r2SCAN+rVV10 gives Rh3Cu2Pd (space group P-62m) (remark: doubtful: it includes the strain energy of another functional's geometry) an energy of mixing from RhCu and RhPd in the P-6m2 structure of -17.37 meV/atom.